DFT results

Calculations on tetragonal caesium aluminate (space group #141) with revTPSS yield a formation enthalpy of -2.6 eV atom⁻¹.
Calculations on VNbWC3 (space group I4mm) (+1.5% uniaxial strain along [100], other dimensions held) with DFT (PBEsol) yield a lowest zone-center optical phonon frequency (negative if imaginary) of 133.7 cm⁻¹.
With HSE06 hybrid DFT, we obtain for rhombohedral Be2Se5Zn3 (space group #160) a volume per atom of 21 Å³ per atom.
With DFT-LDA, we obtain for trigonal HfSe10Zr4 (space group #164) a calculated smallest direct gap of 0.957 eV.
Calculations on RuRh2Ag (space group P3m1) (on the lattice of RuCo2Ag) with MACE-MPA-0 (machine-learned potential) (remark: without LO-TO splitting) yield a highest-frequency Γ mode without LO–TO splitting of 276 cm⁻¹.
With HSE06 hybrid DFT, we obtain for Ba2LuAuO6 (space group Fm-3m) a calculated smallest direct gap of 3.100 eV.
Calculations on ZrNbC (space group P-62m) with LAK yield a density of electronic states g(E) within roughly 0.2 eV on either side of the Fermi level of 0.739 states/eV per atom.
Calculations on tetragonal Au3BaGe (space group #107) with TM (remark: doubtful: the cell isn't fully relaxed) yield a volume per atom of 23 Å³ per atom.
Calculations on tetragonal CuInMn2Te4 (space group #121) with DFT (PBEsol) (remark: without LO-TO splitting) yield a highest-frequency Γ mode without LO–TO splitting of 201 cm⁻¹.
With optB86b-vdW, we obtain for hexagonal close-packed nickel a lowest zone-center optical phonon frequency (negative if imaginary) of 134.4 cm⁻¹.
Calculations on MoMnIrGe (space group Imm2) with DFT (PBEsol) (remark: doubtful) yield a volume per atom of 14 Å³ per atom.
With DFT (PBEsol), we obtain for Ca2Rh (space group I4/mmm) a density of electronic states g(E) within roughly 0.2 eV on either side of the Fermi level of 0.544 states/eV per atom, an average electron speed at the Fermi level of 5.627 10⁵ m/s, a modulus of rigidity (Hill average) of 16.63 GPa, a Young's modulus (Voigt–Reuss–Hill average) of 42.65 GPa, an elastic stiffness c11 of 82.59 GPa and an elastic stiffness c12 of 21.68 GPa.
With MACE-MPA-0+D3(BJ) (machine-learned potential), we obtain for orthorhombic Al2GaN4Y (space group #25) (uniaxial strain ∥ [010]: +3.6%, transverse dimensions constant) (remark: without LO-TO splitting) a highest-frequency Γ mode without LO–TO splitting of 658 cm⁻¹.
With r2SCAN+D3(BJ), we obtain for HfTiSe2Te2 (space group Pm) (+1% biaxial strain in the (100) plane) a density of electronic states g(E) within roughly 0.2 eV on either side of the Fermi level of 0.279 states/eV per atom, an E_strain of 1.790 meV atom⁻¹ and a half-trace of the in-plane stress tensor (compression negative) of 1.126 GPa.
Calculations on rhombohedral AlAs2In3Sb2 (space group #160) (+1.2% (0001) biaxial strain) with DFT (PBEsol) yield a calculated bandgap of 0.0 eV.
With DFT (PBEsol), we obtain for monoclinic HfO8Si2Sn (space group #12) an electron effective mass m* of 0.40 mₑ.